First-principles data

r2SCAN meta-GGA run on Tb4IrIn in F-43m finished: electric field gradient Vzz at In = 10.8 ×10²¹ V/m², EFG asymmetry (In) = 0.00, In NQCC (absolute value) = 202 MHz, highest In NQR frequency = 33.6 MHz